baddeleyite-type HfO₂, Os_Hf, charge +2, spin 1, about C1 symmetry, nucleus: O with 1 Os at 2.01 Å and 3 Hf at 2.19 to 2.32 Å, 2.01 Å from the atom with the most spin | r2SCAN on HSE06 geometries | quadrupole coupling eQVzz/h of ¹⁷O -5.69 MHz | net spin on the atom (in its Voronoi cell) 0.074 electrons
HfZrO4 in Pc, Ga on Hf's site next to interstitial H, polar orthorhombic phase, Hf and Zr in alternate (001) planes, charge -1, spin 1/2, about C1 symmetry, nucleus: O with 1 H at 1.02 Å, 2 Zr at 2.17 to 2.29 Å and 1 Hf at 2.19 Å, 2.91 Å from the atom with the most spin | r2SCAN on HSE06 geometries (remark: this charge is never the stable one) | quadrupole coupling eQVzz/h of ¹⁷O -5.33 MHz | net spin on the atom (in its Voronoi cell) 0.087 electrons
ZnO, Ga_Zn-N_O, charge +1, spin 1/2, about Cs symmetry, nucleus: O with 4 Zn at 1.97 to 1.99 Å, 3.13 Å from the atom with the most spin, mean of 2 alike | r2SCAN on HSE06 geometries | quadrupole coupling eQVzz/h of ¹⁷O -0.60 MHz | net spin on the atom (in its Voronoi cell) 0.046 electrons
corundum (Al₂O₃), Be_Al, charge +1, spin 1, about C1 symmetry, nucleus: O with 4 Al at 1.87 to 2.03 Å, 2.48 Å from the atom with the most spin | r2SCAN on HSE06 geometries | quadrupole coupling eQVzz/h of ¹⁷O -0.97 MHz | net spin on the atom (in its Voronoi cell) 0.142 electrons
monoclinic ZrO₂, S_O, charge +1, spin 1/2, on the O site with 3 Zr at a mean 2.09 Å, about C1 symmetry, nucleus: O with 3 Zr at 2.07 to 2.25 Å and 1 S at 2.34 Å, 2.34 Å from the atom with the most spin | r2SCAN on HSE06 geometries (remark: this charge is never the stable one) | quadrupole coupling eQVzz/h of ¹⁷O -3.20 MHz | net spin on the atom (in its Voronoi cell) 0.269 electrons
monoclinic Ga₂O₃, Al_Ga-Zn_Ga, charge +1, spin 1, on the Ga site with 4 O at a mean 1.84 Å and the Ga site with 6 O at a mean 2.00 Å, about C1 symmetry, nucleus: O with 3 Ga at 1.86 to 2.01 Å, 2.41 Å from the atom with the most spin | r2SCAN on HSE06 geometries | quadrupole coupling eQVzz/h of ¹⁷O 1.36 MHz | net spin on the atom (in its Voronoi cell) 0.231 electrons